formula, symmetry, functional, average volume per atom [A^3/atom]
CdMg₃Se₄, R3̄m, LDA, 20.7